DFT results

Task: estimate the r2SCAN+rVV10 result for a free-standing (001) film of 6 cation layers cut from antipolar orthorhombic (Pbca) Hf0.5Zr0.5O2 (indexed on a 10.0 × 5.2 × 5.1 Å cell, Hf and Zr in alternate planes, with 2 HF taken up on each face per 53 Å² cell) (remark: not checked against measurements).
Answer: mean cation–O bond length for 4-coordinate O at the surface 2.19 Å, average q$_{Bader}$ of surface O bound to 4 cations -1.35 e, mean cation–OH bond distance for 2-fold coordinated OH at the surface 2.18 Å and mean Bader charge of surface μ_2-OH -0.67 e